r²SCAN run on half-Heusler MgNiSb in F-43m, (3 3 1)-oriented surface, spin polarisation off finished: surface energy = 1.13 J/m2
r²SCAN run on SrTiO in P-1 finished: volume = 17.4 Å³/atom
r²SCAN run on MgInO2 in R-3m finished: net magnetic moment = 0.00 μB/atom
r²SCAN+U with independent particles and r²SCAN+U's gap, where absorption reaches 1 per μm run on Ni3O4 in Cmmm, gap: own, wavelength: 589, thickness: 500 (remark: by direct transitions alone, 0.49 eV above the indirect gap) finished: photon energy at which absorption reaches 1 per μm = 1.69 eV